DFT results

crystal	case	theory	remark	result
4H-SiC	B-Si pair (B_{C}–Si_{C}), lowest-energy configuration for each charge state	HSE	not checked against measurements	Ω_rel at q = 0 19.1 Å3; rate of change of formation energy with (001) in-plane biaxial tensile strain at charge 0 -431 meV/%; strain sensitivity of the defect formation energy under [100] uniaxial tensile stress, signed minimum over orientations (q = 0) -222 meV/%; strain derivative of the defect formation energy for uniaxial stress along [100] (tensile strain positive), charge state 0, maximum over defect orientations -77 meV/%
Ge-I	In-vacancy pair (In_{Ge}–Vac_{Ge}), lowest-energy configuration for each charge state	r²SCAN	-	Ω_rel at q = 0 -16.0 Å3; minimum dE_f/dε over defect orientations for biaxial tensile strain in the (001) plane, charge state 0 76 meV/%; largest (most positive or least negative) strain derivative of the formation energy among defect orientations, (001) biaxial tension, q = 0 102 meV/%; strain sensitivity of the defect formation energy under [110] uniaxial tensile stress, signed minimum over orientations (q = 0) -25 meV/%; strain derivative of the defect formation energy for uniaxial stress along [110] (tensile strain positive), charge state 0, maximum over defect orientations 99 meV/%